Gd3MnAlS7 [P63], (12-30) slab, terminated by 2 S over S
functional: r²SCAN
moment within spheres of topmost atoms (Gd): 6.94 μB
moment within spheres of topmost atoms (Mn): 4.06 μB